Calculated properties

[DFT (r2SCAN)] a-Si3N4 with NH2 and NH (reconstructed) + 5.2 HF nm⁻², recoil ejection of SiF(NH2)2 from the surface, kick along the outward normal to the group SiF(NH2)2 as a whole, which has 1 Si-N bond to the surface and whose Si lies 1.87 Å below the highest atom, 1.16 nm² cell at 0 K (remark: a learned potential made the glass): mean partial charge from Bader analysis on the nitrogen attached to it before momentum transfer = -2.01 e